Simulation summary

Compound; Space group; System; Functional; Result
SrHfGeO5; C2/c, No. 15; mobile electrons; HSE06 + spin-orbit coupling; "Seebeck coefficient (1e+18 cm⁻³ doping, 600 K) -478 μV/K; Seebeck coefficient (1e+19 cm⁻³ doping, 600 K) -283 μV/K; Seebeck coefficient (1e+20 cm⁻³ doping, 600 K) -114 μV/K"
MgMn(CO3)2; R-3, No. 148; -; r2SCAN+U and HSE06; "vibrational frequency with the highest IR intensity 1424 cm-1; integrated molar absorption coefficient of the strongest IR band 5610 km/mol; total IR intensity 7574 km/mol; max. polar LO freq. 1589 cm-1"